Simulation summary

| Crystal | Symmetry | Method | Remark | Result |
|---|---|---|---|---|
| orthorhombic AgSnIrS$_{3}$ | Cmcm | r2SCAN | - | elastic constant (C11) 131 GPa; elastic constant (C12) 47.7 GPa; elastic constant (C13) 44.7 GPa; elastic constant (C22) 97.8 GPa; elastic constant (C23) 74.2 GPa; elastic constant (C33) 170 GPa |
| orthorhombic Ag$_{2}$GaS$_{3}$ | Imm2 | r2SCAN | - | elastic constant (C44) 22.8 GPa; elastic constant (C55) 23.2 GPa; elastic constant (C66) 7.3 GPa |
| orthorhombic SrY$_{5}$ | Amm2 | r2SCAN | - | elastic constant (C11) 67.0 GPa; elastic constant (C12) 14.8 GPa; elastic constant (C13) 15.9 GPa; elastic constant (C22) 68.9 GPa; elastic constant (C23) 23.1 GPa; elastic constant (C33) 66.2 GPa |
| Ca8AuP5 | I-4 | r2SCAN | - | elastic constant (C11) 102 GPa; elastic constant (C12) 19.6 GPa; elastic constant (C13) 22.4 GPa; elastic constant (C33) 112 GPa; elastic constant (C44) 26.9 GPa; elastic constant (C66) 20.4 GPa |
| NdNiGa2 | Cmmm | r2SCAN | - | elastic constant (C11) 185 GPa; elastic constant (C12) 54.6 GPa; elastic constant (C13) 53.6 GPa; elastic constant (C22) 200 GPa; elastic constant (C23) 64.1 GPa; elastic constant (C33) 156 GPa |
| hexagonal LaNiAs | P$\bar{6}$m2 | r2SCAN | - | elastic constant (C11) 173 GPa; elastic constant (C12) 89.9 GPa; elastic constant (C13) 68.1 GPa; elastic constant (C33) 138 GPa; elastic constant (C44) 47.4 GPa |
| monoclinic CeCoGa | C2/m | r2SCAN | - | elastic constant (C44) 58.7 GPa; elastic constant (C55) 45.7 GPa; elastic constant (C66) 62.4 GPa; elastic constant (C15) 16.1 GPa; elastic constant (C25) 9.1 GPa; elastic constant (C35) -42.2 GPa |
| Zn3GeF8 | Cm | r2SCAN | elastically unstable | elastic constant (C44) 6.8 GPa; elastic constant (C55) 9.1 GPa; elastic constant (C66) -0.7 GPa; elastic constant (C15) -7.2 GPa; elastic constant (C25) -0.4 GPa; elastic constant (C35) -0.3 GPa |
| monoclinic C$_{5}$H$_{7}$ClNO$_{4}$PZn | P2$_{1}$/c | r²SCAN+rVV10 | - | elastic constant (C11) 34.9 GPa; elastic constant (C12) 18.0 GPa; elastic constant (C13) 16.2 GPa; elastic constant (C22) 34.4 GPa; elastic constant (C23) 23.7 GPa; elastic constant (C33) 34.4 GPa |
| monoclinic TiTeSe$_{4}$ | C2/m | r²SCAN+rVV10 | - | elastic constant (C46) -4.2 GPa |
| cubic Y$_{12}$Co$_{6}$Te | Im$\bar{3}$ | r2SCAN | - | elastic constant (C11) 85.0 GPa; elastic constant (C12) 35.8 GPa; elastic constant (C44) 28.2 GPa |
| ZrCoP | Pnma | r2SCAN | - | elastic constant (C11) 359 GPa; elastic constant (C12) 137 GPa; elastic constant (C13) 121 GPa; elastic constant (C22) 356 GPa; elastic constant (C23) 145 GPa; elastic constant (C33) 330 GPa |
| tetragonal La$_{2}$GaSb$_{4}$ | P$\bar{4}$m2 | r²SCAN+rVV10 | - | elastic constant (C11) 99.9 GPa; elastic constant (C12) 54.1 GPa; elastic constant (C13) 44.1 GPa; elastic constant (C33) 65.3 GPa; elastic constant (C44) 38.9 GPa; elastic constant (C66) 47.8 GPa |
| tetragonal BaVP | P4/nmm | r²SCAN+rVV10 | - | elastic constant (C11) 72.7 GPa; elastic constant (C12) 33.2 GPa; elastic constant (C13) 13.5 GPa; elastic constant (C33) 50.0 GPa; elastic constant (C44) 3.7 GPa; elastic constant (C66) 45.7 GPa |
| monoclinic Sr$_{2}$PtP$_{2}$ | C2/m | r2SCAN | - | elastic constant (C11) 115 GPa; elastic constant (C12) 34.6 GPa; elastic constant (C13) 50.5 GPa; elastic constant (C22) 154 GPa; elastic constant (C23) 38.9 GPa; elastic constant (C33) 106 GPa |
| monoclinic Na$_{3}$Sc(BO$_{3}$)$_{2}$ | P2$_{1}$/c | r2SCAN | - | elastic constant (C11) 195 GPa; elastic constant (C12) 80.5 GPa; elastic constant (C13) 42.2 GPa; elastic constant (C22) 245 GPa; elastic constant (C23) 53.2 GPa; elastic constant (C33) 98.0 GPa |